According to PBE0, Mg8Sc15NbO32 [R-3m] has a mass density of 3.66 g/cm3 and an energy above the convex hull of competing phases of 58 meV atom⁻¹. According to r2SCAN, Cd4MnTe5 [I-4] has a V/N of 34.5 Å³/atom. At the r²SCAN0 level, IrSi7O16 [C2] (remark: the magnetic order is undecided) shows a maximum on-site magnetic moment of 1.33 Bohr magnetons, a saturation magnetisation μ_0M_s of 0.10 T and an energy change from FM to the most stable non-FM ordering of 0.0 meV per magnetic atom. At the r2SCAN level, NaCl-type PrBi shows an elongation ratio of the Wulff shape of 1, a flatness of the Wulff polyhedron of 1, a percentage of total facet area from the dominant form in the equilibrium morphology of 100 %, a weighted surface energy γ̄ (Wulff shape) of 0.52 J/m^2, a 5 nm particle formation energy of -1.046 eV atom⁻¹ and an equilibrium morphology sphericity of 0.81. According to r2SCAN, CePdSn [P-62m] (remark: the magnetic order is undecided) has a magnetic moment per atom of 0.00 Bohr magnetons per atom. At the r2SCAN level, Sn(SeO4)2 [P-3] shows a mass density of 4.28 g/cm3, an energy above the convex hull of competing phases of 58 meV atom⁻¹ and a cohesive energy of the solid of 3.70 eV atom⁻¹. At the r2SCAN level, the (11-24) face of ZrBeSi [P63/mmc] shows a vacuum work function of 4.19 eV. At the r2SCAN level, ZnTiN2 [I-42d] shows a mass density of 4.91 g/cm3, an energy above the convex hull of competing phases of 11 meV atom⁻¹ and a cohesive energy of the solid of 4.99 eV atom⁻¹.